Calculated properties

LiNbO3-type ZnSnO₃ [R3c] by r²SCAN -> compression modulus 195 GPa
CoSbS [P2₁3], spin polarisation off by GGA-PBE -> calculated density 7.07 g/cm³, cohesive energy of the solid 3.94 eV per atom; vs expt.: CoSbS (ullmannite type, high-pressure modification, P213): density 7.08 g/cm³ (298 K, X-ray density)
LiAg₃O₂ [Ibam] by GGA-PBE -> calculated density 6.91 g/cm³, formation energy ΔE_cp relative to the most competing phases -14 meV/atom, cohesive energy of the solid 3.15 eV per atom; vs expt.: density 7.04 g/cm³
MgScO(BO3) [C2/m] by GGA-PBE -> calculated density 3.25 g/cm³, formation energy ΔE_cp relative to the most competing phases 33 meV/atom, cohesive energy of the solid 6.40 eV per atom; vs expt.: MgScO(BO3) (warwickite, Pnma): density 3.325 g/cm³ (X-ray diffraction)